Simulation summary

Calculations on Sr2Pd6Sn in C2/m with BLYP yield a density of states within about 0.4 eV of the Fermi level of 0.387 states/eV per atom.
Calculations on Ta8HfVB12 in C2/m, no. 12 with OFR2 yield a density of states within about 0.4 eV of the Fermi level of 0.260 states/eV per atom.
Calculations on HfZrSe2Te2 in P-3m1, no. 164 with DFT-LDA yield a density of states within about 0.4 eV of the Fermi level of 0.241 states/eV per atom.
With DFT (PBEsol), we obtain for Au replacing Ru (Au_Ru) in WRuNi2 in I-4m2, no. 119 (substitution level 1/8) a density of states within about 0.4 eV of the Fermi level of 0.924 states/eV per atom.
With r2SCAN+rVV10, we obtain for Fe2CoNi5 in Pbam, no. 55 a density of states within about 0.4 eV of the Fermi level of 0.535 states/eV per atom, a spin polarisation near the Fermi level of -49.36 % and a largest spin moment on one atom of 3.134 μB.
Calculations on the neutral In vacancy (V_In) (next to 12 In) in In7Al in Fm-3m, no. 225 (32 atoms/cell) with WC (remark: doubtful) yield a density of states within about 0.4 eV of the Fermi level of 0.559 states/eV per atom.
Calculations on Au substituting for Cu in Bi2CuO4 in I4/mmm (1 in 5) with HSE06 hybrid DFT yield a density of states within about 0.4 eV of the Fermi level of 0.096 states/eV per atom.
Calculations on the neutral Ni self-interstitial (Ni_i) in BaNbNiAs2 in I-4m2, no. 119 (25 atoms/cell) with HSE06 hybrid DFT yield a density of states within about 0.4 eV of the Fermi level of 0.257 states/eV per atom.
Calculations on the neutral Y vacancy (V_Y) in Y6In2NO in Fm-3m, no. 225 (40 atoms/cell) with DFT-LDA yield a density of states within about 0.4 eV of the Fermi level of 0.485 states/eV per atom.
Calculations on Au4Ag in I4/mmm with OFR2 yield a density of states within about 0.4 eV of the Fermi level of 0.259 states/eV per atom.
Calculations on Zr2TiC3 in I4/mmm, no. 139 with r2SCAN+SOC yield a density of states within about 0.4 eV of the Fermi level of 0.136 states/eV per atom.
With DFT-LDA, we obtain for a neutral Se vacancy (4-fold site) in YSnSe2O in P4/nmm (30-atom cell) a density of states within about 0.4 eV of the Fermi level of 0.210 states/eV per atom.
With r2SCAN+SOC, we obtain for Zr replacing Sc (Zr_Sc) in Sc2NbSi2 in P4/mbm, no. 127 (substitution level 1/12) a density of states within about 0.4 eV of the Fermi level of 0.731 states/eV per atom.
Calculations on Cr3HfTi2N6 in P3m1, no. 156 with DFT (PBEsol) yield a density of states within about 0.4 eV of the Fermi level of 0.455 states/eV per atom, a spin polarisation near the Fermi level of 14.91 % and a largest spin moment on one atom of 2.154 μB.
With DFT-LDA, we obtain for the neutral N vacancy (V_N) (next to 1 Al and 3 Ga) in GaAl2N2P in P3m1, no. 156 (24 atoms/cell) a density of states within about 0.4 eV of the Fermi level of 0.170 states/eV per atom.
With rev-vdW-DF2, we obtain for Ga substituting for Al (10-fold site) in LaAl in Cmcm (1 in 16) a density of states within about 0.4 eV of the Fermi level of 0.748 states/eV per atom.
With r2SCAN meta-GGA, we obtain for Hf3V2Ge3 in P6_3/mcm, no. 193 a density of states within about 0.4 eV of the Fermi level of 0.559 states/eV per atom.
With HSE12, we obtain for Sc replacing Ti (Sc_Ti) in Ti2Co3Ni in R-3m, no. 166 (substitution level 1/8) (remark: doubtful: the cells may be in different spin or electronic states, so their differences needn't come from the stated change) a density of states within about 0.4 eV of the Fermi level of 0.392 states/eV per atom.
With r2SCAN meta-GGA, we obtain for Pb2Ta15O32 in R-3 a density of states within about 0.4 eV of the Fermi level of 0.146 states/eV per atom.
With DFT (PBEsol), we obtain for As substituting for Bi in Mg2Au3Bi in P4/mmm (1 in 4) a density of states within about 0.4 eV of the Fermi level of 0.378 states/eV per atom.
Calculations on MnFe2Ge3 in Cmmm with r2SCAN meta-GGA yield a density of states within about 0.4 eV of the Fermi level of 0.527 states/eV per atom, a spin polarisation near the Fermi level of 13.71 % and a largest spin moment on one atom of 2.751 μB.
Calculations on Pb replacing Ge (Pb_Ge) in Sc3NiGa3Ge2 in P31m, no. 157 (substitution level 1/6) with HSE06 hybrid DFT yield a density of states within about 0.4 eV of the Fermi level of 0.387 states/eV per atom.
Calculations on the neutral Al vacancy (V_Al) (site 1 of 3) in Ti2Al5 in P-1, no. 2 (28 atoms/cell) with HSEsol yield a density of states within about 0.4 eV of the Fermi level of 0.465 states/eV per atom.
Calculations on CaLa9Y2 in P4/mmm with TM yield a density of states within about 0.4 eV of the Fermi level of 1.575 states/eV per atom.
With DFT (PBEsol), we obtain for the neutral Si vacancy (V_Si) in Mg2Ir2Si in P4/mbm, no. 127 (40 atoms/cell) a density of states within about 0.4 eV of the Fermi level of 0.323 states/eV per atom.
Calculations on Mo substituting for Au in AuIn2 in Fm-3m (1 in 8) with r2SCAN meta-GGA yield a density of states within about 0.4 eV of the Fermi level of 0.381 states/eV per atom.
With HSE06 hybrid DFT, we obtain for Mo replacing Hf (Mo_Hf) in HfRhNiZn in I-4m2, no. 119 (substitution level 1/8) a density of states within about 0.4 eV of the Fermi level of 0.314 states/eV per atom.
With optB88-vdW, we obtain for the neutral Se vacancy (V_Se) (site 4 of 6) in PdZrMoSe6 in Cm, no. 8 (27 atoms/cell) a density of states within about 0.4 eV of the Fermi level of 0.349 states/eV per atom.
With HSE06 hybrid DFT, we obtain for V4Co3Ru in Im-3m, no. 229 a density of states within about 0.4 eV of the Fermi level of 0.410 states/eV per atom, a spin polarisation near the Fermi level of 70.45 % and a largest spin moment on one atom of 1.818 μB.
Calculations on V9Mo2 in C2/m, no. 12 with vdW-DF3-opt2 yield a density of states within about 0.4 eV of the Fermi level of 1.343 states/eV per atom.
Calculations on Ir3Zn in I4/mmm, no. 139 with optB88-vdW yield a density of states within about 0.4 eV of the Fermi level of 0.618 states/eV per atom.
Calculations on Nb2AlC MAX phase in P63/mmc with PBEsol+SOC yield a density of states within about 0.4 eV of the Fermi level of 0.378 states/eV per atom.